Computed values

compound & symmetry & case & functional & isotropic ¹⁷O hyperfine coupling a [MHz] & axial ¹⁷O hyperfine coupling b (A∥ = a + 2b) [MHz] & quadrupole coupling eQVzz/h of ¹⁷O [MHz] & net spin on the atom (in its Voronoi cell) [electrons] \\
\hline
monoclinic ZrO$_2$ & P2$_1$/c, monoclinic & (N$_\text{O}$–Cl$_\text{O}$) defect complex, charge +3, spin 1/2, on the O site with 3 Zr at a mean 2.09 Å and the O site with 3 Zr at a mean 2.09 Å, about C1 symmetry, nucleus: O with 3 Zr at 2.07 to 2.14 Å, 2.7 Å from the atom with the most spin & PBEsol on HSE06 geometries & -8.31 & -6.36 & -0.81 & 0.040 \\